Simulation summary

Q: What does HSE06 give for the GaAl3As3Sb (11-20) surface (space group P3m1) (10.2 Å thick film)?
A: The surface energy γ is 0.6 J/m².